{"compound": "Sc5Ni2Bi", "space_group": "I4/mcm, #140", "system": "Sc_i (q = 0), 32-site supercell", "method": "HSE06", "D(E) averaged from about 0.4 eV below to about 0.4 eV above EF [states/eV per atom]": 0.678}
{"compound": "CuIn", "space_group": "P6/mmm, #191", "system": "(10-10) surface plane, 10.7 Å thick", "method": "PBEsol", "surface energy γ [J m⁻²]": 1.05}